DFT results

Calculations on O in an interstitial position (Oᵢ) in N₆Ta₅ (P6₃/mcm, #193) (energetically preferred site, O with 3 Ta and 4 N neighbors) with r²SCAN (remark: the real crystal is probably full of vacancies, unlike this ideal one) yield a nearest O–Ta separation of 1.99 Å, a nearest O–N separation of 2.13 Å and a shortest distance from O to any N site of the undistorted host lattice of 1.74 Å.